Computed values

BiPd$_{2}$Te$_{3}$ (P2$_{1}$, no. 4) by r2SCAN meta-GGA → density 8.90 g/cm³, energy above competing phases 24 meV/atom, cohesive energy 3.20 eV/atom, states at Fermi level 0.54 per eV per atom
O$_{56}$P$_{16}$VW$_{7}$ (P$\bar{1}$, no. 2) by r²SCAN+U → computed least direct gap 1.36 eV
In$_{2}$Mg$_{3}$Se$_{6}$ (Cc, no. 9) by HSE06 hybrid DFT → computed band gap 2.39 eV
AlFe$_{3}$Nb$_{2}$(0001) surface (P6$_{3}$/mmc, no. 194) by RPBE → adsorption energy of H by RPBE -0.695 eV
CrSiF6 (P-1) by a learned potential, on slabs that it relaxed and DFT didn't → mean surface energy of the equilibrium shape, from slabs that a learned potential relaxed and DFT didn't 0.32 J/m², share of the equilibrium shape on its main form of face, from slabs that a learned potential relaxed and DFT didn't 40 %, flatness of the equilibrium shape, from slabs that a learned potential relaxed and DFT didn't 1.31, elongation of the equilibrium shape, from slabs that a learned potential relaxed and DFT didn't 1.07, sphericity of the equilibrium shape, from slabs that a learned potential relaxed and DFT didn't 0.80
CaO$_{5}$Ti$_{2}$(111) surface (Pmmn, no. 59) by GGA-PBEsol → surface energy 0.87 J/m²
Cu$_{2}$S$_{2}$SiTe$_{2}$Zn (C2, no. 5) by r2SCAN meta-GGA → density-of-states mass of the electrons 0.20 mₑ, density-of-states mass of the holes 1.74 mₑ, electrons' least distance to the next band, among the states near their edge 0.55 eV, electron mass in the lightest direction 0.18 mₑ, electron mass in the heaviest direction 0.22 mₑ, distance from the electrons' edge to the other spin's 0.00 eV
In2(N2H6)F8·2H2O (P-1) by r2SCAN meta-GGA → electronic permittivity by r2SCAN 2.25
BC$_{2}$CsF$_{8}$ (P2$_{1}$/m, no. 11) by an optimally tuned hybrid (PBE-based, with a spin-orbit correction) → computed excess of the least direct gap over the band gap, by the optimally tuned hybrid 0.13 eV
CaMg8Hg3Zn4S16 (I-4m2), (001) surface by r2SCAN meta-GGA → surface energy 0.66 J/m²
Y12Bi3PO28 (C2/m) by r²SCANh → computed band gap 2.71 eV
Se$_{7}$Sn$_{5}$ (P2$_{1}$/m, no. 11) by DD-r²SCANH with spin-orbit coupling → computed band gap 1.26 eV